According to r2SCAN, the (311) facet of Th-Ni-Pt compound Th₃NiPt₂ in Cmcm, #63 (no spin) has a work function of 3.22 eV.